Zr at the coincidence interface of Ru(0001) with Si-terminated 3C-SiC(111), one solute atom per 0.76 nm², matched at 4:3 surface cells, rotated by 30°, SiC strained by 1.4% and 1.4% | r2SCAN (remark: not checked against measurements; an idealized interface, with no sites tried inside the SiC; a lower, rearranged form on a fracture surface isn't counted) | ΔE_seg (free surface) for a solute moving from a bulk Ru substitutional site onto the Ru fracture surface, negative if bound -1.38 eV
silver at the coincidence-lattice interface between Ru(0001) and the O-terminated (0001) face of α-quartz SiO₂, interfacial solute density of one atom per 0.82 nm², 13:4 surface cells in coincidence at 13.9°, SiO₂ side strained by -0.9% and -0.9% | r2SCAN (remark: not checked against measurements; an idealized interface, with no sites tried inside the SiO2; the fracture surfaces are metastable; the bare oxygen-rich face may have a lower form) | ΔE_seg (free surface) for a solute moving from a bulk Ru substitutional site onto the Ru fracture surface, negative if bound -1.87 eV
Cl at the Ru(0001)/Ti(0001) coincidence interface, areal solute density 1/1.01 nm⁻², commensurate 16:13 surface cells, θ = 13.9°, ε(Ti) = 2.2%, 2.2% | r2SCAN (remark: not checked against measurements; an idealized interface, with no sites tried inside the Ti; a lower structure may exist; a lower, rearranged form isn't counted; the conductor would break within itself first) | surface segregation energy of the solute at the Ti fracture surface relative to a substitutional site in bulk Ru (negative = favorable) -7.63 eV
Zn segregated to the (21-31) twin boundary of hcp Ru, 0.93 nm² per solute atom | r2SCAN (remark: not checked against measurements; the host has moments that may be an artifact) | E_seg^FS (substitutional site in bulk Ru → most stable site on either fracture surface, negative = bound) -1.89 eV